Simulation summary

Ta3VO10 (Pm, monoclinic) | RPBE (remark: doubtful: it includes the strain energy of another functional's geometry) | formation energy from the elements: -2.47 eV per atom
Ge5Si3 (P3m1, trigonal) | rev-vdW-DF2 | formation energy from the elements: 0.05 eV per atom